First-principles data

Ga2 Te5 (I4/m, No. 87) by PBEsol → lattice constant a 7.857 Å, lattice constant c 6.810 Å, density 6.142 g/cm³, mean distance to the nearest neighbour 2.704 Å [experimental value: a = 7.913, c = 6.848 Å (tetragonal), density = 5.85 g/cm³ (tetragonal, single crystal, directly measured density)]
Ag1 Al1 Cu1 (R3m, No. 160), cell parameters taken from AgCuIn by PBE → mean distance to the nearest neighbour 2.733 Å, mean distance from the Al site to its 12 nearest neighbours 2.938 Å